- corundum-type In2O3, (0001) face, 4.8 Å slab: HSE06@PBE computed band gap 2.66 eV [experiment: bulk In2O3 (corundum (α), R-3c): optical gap = 3.7 eV]